DFT results

Formula  Symmetry  Functional  Mean distance from Cs to its 8 nearest neighbours [Å]  Mean distance from Rb to its 8 nearest neighbours [Å]
Br$_6$CsIn$_2$Rb  Cm, no. 8  r²SCAN  3.768  3.665